{"formula": "a 4-atom Mn cluster on Ru(0001), with a quarter layer of O in hcp hollows (2×2)", "case": "unreacted with the surface", "xc": "RPBE", "remark": "the same calculation in r2SCAN+rVV10 missed its lab check; a larger cell may hold a lower, longer shape; rests on an intact structure that is metastable against reacting with the surface", "E_upright/heaped − E_flat [eV]": 1.07}
{"formula": "ruthenium at a coherent Σ3 (111)[1-10] twin boundary in face-centered cubic iridium", "case": "dopant on Ir site, 1.3 dopant atoms/nm²", "xc": "LAK + Landauer transport", "remark": "the same calculation in r2SCAN missed its lab check on pure metals' clean boundaries; the solute hardly binds there; the solute's site lies off the boundary plane; may not be converged", "ΔγGB (specific resistance change from the clean GB) [fΩ m²]": 0.0037, "RA [fΩ m²]": 0.103, "R̄ [%]": 16.1, "G/A (Landauer) [×10¹⁵ S/m²]": 1.559}
{"formula": "quartz (SiO2)", "sg": "P3221, trigonal", "case": "complex of substitutional Hf on the Si site and a Na interstitial defect (Hf_Si–Na_i), μ_tot(q = +1) = 0 μB, μ_tot(q = 0) = 1 μB", "xc": "HISS + one-dimensional multiphonon theory with HSE06 coupling", "remark": "one charge is never the lowest (negative U); the carrier changes its orbital on the way; from an extrapolated curve; near or past the s-wave limit, so it only shows fast capture; such values missed their lab check badly, and real capture can be far faster", "direct multiphonon electron capture cross-section at 300 K, charge state +1 [cm²]": 2.5e-12}
{"formula": "amorphous InGaZnO4 (cooled at 3 K/ps)", "case": "O atom (neighbours Ga at 1.84 Å (which has 4 O), In at 2.16 Å (4 O), In at 2.19 Å (6 O), In at 2.44 Å (6 O); 2.66 Å from the defect) at an O vacancy (charge +2; the missing O was bonded to 2 In, 1 Ga and 1 Zn; nearest metals Zn at 2.3 Å, Ga at 2.3 Å, In at 2.4 Å, In at 2.4 Å and Zn at 3.7 Å), 1 eV broadening, energy scale calibrated to ZnO's measured peak", "xc": "LAK with a full core hole on r²SCAN geometries", "remark": "not checked against measurements; a learned potential made the glass", "O K-edge XAS peak cross-section (1st of 3 peaks) [Mb]": 1.05, "absolute height of the 2nd of 3 peaks in the oxygen K-edge absorption spectrum [Mb]": 0.78, "O K-edge XAS peak height (absolute cross section, 3rd of 3 peaks) [Mb]": 0.42}
{"formula": "P replacing Cu at the coincident-site interface formed by Al-terminated θ-CuAl2(001) and Ta-terminated WC-type TaN(0001)", "case": "solute coverage 1 atom per 1.08 nm², 3:15 coincidence cell, 15° rotation, TaN strained 0.1% and -3.7%", "xc": "r2SCAN", "remark": "not checked against measurements; an idealized interface, with no sites tried inside the TaN", "E_seg,min (from a substitutional site in bulk CuAl2, negative if bound) [eV]": -0.90}
{"formula": "amorphous indium gallium oxide with an atomic In:Ga ratio of 2:1", "case": "O atom (neighbours In at 2.06 Å (which has 5 O), In at 2.15 Å (6 O), In at 2.20 Å (6 O), In at 2.36 Å (6 O)), defect-free quenched configuration #3", "xc": "r2SCAN", "remark": "not checked against measurements; a learned potential made the glass", "O 1s binding energy shift in the initial-state approximation, relative to the O mean in the pristine film [eV]": 0.34}
{"formula": "S-doped anatase TiO2 (1 S replacing O per 16 f.u.)", "case": "stress-free, space group Pm, the ideal anatase cell's axes a ≤ b", "xc": "LDA", "remark": "the same calculation in PBEsol on the r2SCAN+rVV10 structure missed its lab check; functionals give different space groups", "ε∞ along a": 6.97, "optical dielectric constant along the b axis": 7.38, "high-frequency dielectric constant along c": 6.55}
{"formula": "AlN(0001) with 75% of the surface Al atoms terminated by NH2 and 25% by NH3, after adsorption of 4.0 HCl/nm²", "case": "simulation cell with a 1.00 nm² cross-section parallel to the surface", "xc": "r²SCAN+rVV10", "remark": "the polar slab has an unscreened field", "VBM of the upper half of the slab vs. vacuum [eV]": -5.53, "E_LUMO − E_vac for the upper half of the slab [eV]": -1.33}
{"formula": "Si(100)-(2×1):H,OH with one of each on every dimer and all OH along the same edge of the row", "case": "N atom (in C6H19AlN3; bonded to 2 C and Al) of reacted Al(NMe2)3 (turned into C6H19AlN3 (with H from the slab, on O)), areal coverage of 0.85 per square nanometer", "xc": "HSE06 ΔSCF on r²SCAN+rVV10 geometries", "remark": "its lab check passed, but had no case like this; the surface is metastable, as it has a lower form; other products may be lower", "N 1s core-level binding energy (CLBE, from the surface's pre-adsorption vacuum level, aligned to one measured peak) [eV]": 402.55}
{"formula": "reaction step from WF6* and AlH3* to WF5* and AlH3F* on the W(110) facet", "xc": "harmonic transition-state theory on RPBE//rev-vdW-DF2", "remark": "an adsorbed state has a lower form, perhaps behind a barrier; the path may rise further; only an estimate, as no saddle converged", "log10 k_fwd (s⁻¹ per site, unit coverages) at 200 °C": 8.8, "log10 k_fwd (s⁻¹ per site, unit coverages) at 300 °C": 9.3, "log10 k_fwd (s⁻¹ per site, unit coverages) at 400 °C": 9.7}
{"formula": "the reaction CH2CCHN* → CH2CCN* + H* on Al/Cu-terminated θ-CuAl2(101)", "xc": "optB88-vdW//rev-vdW-DF2", "remark": "not checked against measurements; the surface itself rearranges", "ΔEr (each adsorbed species calculated separately) [eV]": 0.74}
{"formula": "the reactant complex of the gas-phase ligand exchange Nb(CH3)3Cl2 + Zn(C2H5)2 → Nb(C2H5)(CH3)3Cl + Zn(C2H5)Cl", "case": "singlet", "xc": "ωB97X-D3(BJ)", "niobium–chlorine distance for the bond that the reaction cleaves [angstrom]": 2.34, "Nb-Cl Mayer bond order (bond broken by the reaction)": 1.06, "zinc–carbon distance for the bond that the reaction cleaves [angstrom]": 1.96, "Zn-C Mayer bond order (bond broken by the reaction)": 0.96, "d(Nb–C) for the bond formed by the reaction [angstrom]": 4.01, "MBO(Nb–C) for the bond formed during the reaction": 0.00}
{"formula": "substitutionally Br-doped w-CdS (P6₃mc), Br_S at 2.78% site fraction of the S sublattice, 5.5×10²⁰ cm⁻³", "case": "periodic doping, neutral charge state, lattice vectors held at pristine r2SCAN+rVV10 values, SOC off", "xc": "HSE06 on r²SCAN geometries", "remark": "not checked against measurements", "Fermi-surface band velocity as a fraction of the undoped band's, corrected for folding by the dopant superlattice": 1.01, "unfolded spectral weight at the Fermi level [%]": 99, "Br-projected weight of the band at EF [%]": 1.2, "percentage contribution of the replaced atom to the undoped band at the Fermi level [%]": 1.5}
{"formula": "MoI4* → MoI3* + I* on Mo(110) precovered with 3.6 C2H5/nm²", "case": "1.12 nm² of surface per periodic cell", "xc": "r²SCAN+rVV10//rev-vdW-DF2", "remark": "the same calculation in rev-vdW-DF2 missed its lab check on clean surfaces' barriers; the barrier may be too high, as the path starts above the reactants' lowest state; the saddle has no imaginary mode on a rigid slab; the layer rearranges into a higher form than its reference, and a lower one may exist", "energy of the activated complex relative to the reactant in the gas phase [eV]": -5.06}
{"formula": "4H-SiC", "sg": "P63mc", "case": "Zn on C's site, 4H polytype, hexagonal (h) C site, charge +1, 3 unpaired electrons", "xc": "r²SCAN + T-matrix", "remark": "not checked against measurements; the defect's scattering is probably a little low; a charged defect's resonance can depend on the cell's size; leaves out scattering by the defect's spin or reorientation", "lowest resonance frequency in phonon scattering from the phase shifts, including broad resonances [THz]": 4.2}
{"formula": "CuPd", "sg": "Pm-3m", "case": "(111) surface, 15.5 Å slab, relaxed in the 1×1 cell, cut between atomic planes 0.86 Å apart, with Cu outermost on one side and Pd on the other, on the side cut with Pd outermost, for the Cu atom 0.78 Å below the outermost atom", "xc": "r2SCAN", "out-of-plane displacement Δz from the bulk site (positive outward) [angstrom]": -0.05, "in-plane displacement from the bulk position [angstrom]": 0.00, "Bader charge [e]": 0.22, "d_min(Cu-Pd) [angstrom]": 2.543}
{"formula": "hexagonal TaN", "sg": "P-6m2, hexagonal", "case": "vacancy-mediated migration of Pt, substitutional on the N site, paired with V_N", "xc": "optB86b-vdW on r²SCAN geometries", "remark": "the same calculation in r2SCAN missed its lab check; an upper bound", "extrinsic diffusion activation energy (fixed vacancy concentration) [eV]": 3.08}
{"formula": "initially bare Nb(110), after adsorbing 13.0 F per nm²", "case": "reaction 1/2 F2(g) → F(surface), 0.92 nm² cell", "xc": "RPBE//r²SCAN+rVV10", "remark": "r2SCAN+rVV10 missed its lab check", "mean differential reaction energy over the range from zero to this coverage [eV]": -4.35, "average reaction energy from 9.8 per nm² to this coverage [eV]": -4.31}
{"formula": "gas-phase dissociation SiCl2(OtBu) → SiCl2 + OtBu", "xc": "CCSD(T)//ωB97X-D3(BJ)", "remark": "not checked against measurements", "energy required to break the bond at T = 0 K [eV]": 3.17}
{"formula": "amorphous indium zinc oxide with an atomic In:Zn ratio of 1:3", "case": "Zn atom (bonded to 4 O at 1.93 to 2.01 Å), defect-free quenched configuration #7", "xc": "r2SCAN", "remark": "such values missed their lab check; a learned potential made the glass; the sign means little, as η is near 1", "⁶⁷Zn C_Q [MHz]": -15.5, "ηQ": 0.92}
{"formula": "alpha-Al2O3", "case": "complex of substitutional Si on the Al site and a H interstitial defect (Si_Al–H_i), μ_tot(q = 0) = 0 μB, μ_tot(q = -1) = 1 μB", "xc": "HISS", "remark": "from an extrapolated curve; such barriers missed their lab check, and real ones can be far lower", "classical activation energy for electron capture at charge 0, from the CC diagram [eV]": 0.01}
{"formula": "In_Hf near the a-HfO2/a-In2O3 interface", "case": "0.4 Å from interface 1 in a-HfO2, coordinated by 6 O", "xc": "HSE06", "remark": "one site in one model; shallow levels aren't counted", "thermodynamically stable charge state with EF at the valence band maximum of amorphous In2O3 [e]": 1, "defect charge state with the Fermi level at the conduction band edge of amorphous In2O3 [e]": -1}
{"formula": "the aqueous cleavage of the W-O bond of WO2(OH)-OWO2OH (a cluster model of WO3) by water", "case": "4 further explicit waters, in pure water, hydrolysis", "xc": "PBE0-D3(BJ)/SMD//B3LYP-D4", "remark": "this method missed its lab check; the metal has fewer neighbors than in many solids, so may react far more easily than its film; the metal may hold too few waters; ωB97M-V's barriers on metals are below measured ones; forms with a further bridge, which can be much lower, were left out", "activation free energy at 25 °C (largest rise from the reactants or any earlier minimum) [kJ/mol]": 42.9, "log10(k_Eyring/s⁻¹) per bond at 25 °C in pure water": 5.3}
{"formula": "cubic Rh", "sg": "Fm-3m, cubic", "case": "Mn solute atom at the (111) surface, unreconstructed stepped (332) surface, 12.3 Å wide terraces, close-packed B steps with triangular microfacets, one step-edge Rh replaced by Mn every 8.0 Å along the edge", "xc": "PBEsol", "local magnetic moment on Mn [μB]": 3.6}